{"formula": "surface reaction MoN(CO)_ads → MoN_ads + CO_ads over Mo(110)", "xc": "rev-vdW-DF2", "remark": "the saddle is mainly another motion than the bond's breaking", "Mo-C bond length in the transition state (breaking bond) [angstrom]": 3.14, "TS imaginary mode frequency with a frozen slab (absolute value) [1/cm]": 36, "net Bader charge of the adsorbate at the transition state [e]": -1.88, "zero-point vibrational energy correction to the forward reaction barrier [eV]": -0.03}